Task: estimate the DFT (LDA) result for AgAlSr$_2$ [Fm$\bar{3}$m].
Answer: bulk modulus B$_0$ 37 GPa

Task: estimate the hybrid DFT (HSE06) result for RuAl5 [Pmmm].
Answer: bulk modulus B$_0$ 125 GPa

Task: estimate the hybrid DFT (HSE06) result for Br$_2$CdF$_2$Rb$_2$ [I4/mmm].
Answer: bulk modulus B$_0$ 19 GPa

Q: What does PET-OMAD-S (machine-learned potential) give for AsS$_3$Sc$_4$ [I4/mmm]?
A: The bulk modulus B$_0$ is 103 GPa.

Q: What does DFT (PBEsol) give for BaSr2InO [P4/mmm]?
A: The bulk modulus B$_0$ is 40 GPa.

Task: estimate the DFT (PBEsol) result for As$_4$CdGa$_2$Pb [I$\bar{4}$2m].
Answer: bulk modulus B$_0$ 58 GPa

Q: What does MACE-MPA-0 (machine-learned potential) give for RuNi8 [I4/mmm]?
A: The bulk modulus B$_0$ is 215 GPa.

Q: What does SevenNet-0 (machine-learned potential) give for FGaMoO$_4$ [P4/nmm]?
A: The bulk modulus B$_0$ is 53 GPa.

Task: estimate the PET-OMat-S (machine-learned potential) result for Cl$_4$CsMgRb [I4mm].
Answer: bulk modulus B$_0$ 18 GPa

Q: What does PET-MAD-S 1.6 (machine-learned potential) give for HfO$_8$Zr$_3$ [C222]?
A: The bulk modulus B$_0$ is 176 GPa.

Task: estimate the PET-OMat-S+D3(BJ) (machine-learned potential) result for KSbSe$_2$ [R$\bar{3}$m].
Answer: bulk modulus B$_0$ 38 GPa

Q: What does DFT (PBEsol) give for Cu$_5$Ta [Cmmm]?
A: The bulk modulus B$_0$ is 177 GPa.

Q: What does rVV10 give for Bi$_2$SSn$_2$Te$_4$ [P$\bar{3}$m1]?
A: The bulk modulus B$_0$ is 37 GPa.

Q: What does DFT (PBEsol) give for La2Rh [P-3m1]?
A: The bulk modulus B$_0$ is 24 GPa.

Task: estimate the DFT (PBEsol) result for MgSn2S3 [P-3m1].
Answer: bulk modulus B$_0$ 66 GPa

Q: What does PET-MAD-S 1.6 (machine-learned potential) give for Al$_4$N$_3$P [P$\bar{4}$3m]?
A: The bulk modulus B$_0$ is 169 GPa.